Computed values

## reaction of W(CH₃)₅(NH₂) with NH₃ to form W(CH₃)₄(NH₂)₂ and CH₄ in the gas phase
ωB97X-D3(BJ) results
distance between the newly bonded W and N atoms in the first product: 1.97 angstrom
BO_Mayer(W–N) of the new bond in product 1: 1.25
W Hirshfeld charge (first product): 0.66 e
H-C distance (new bond, second product): 1.10 angstrom
MBO(H–C) for the new bond in the second product: 1.00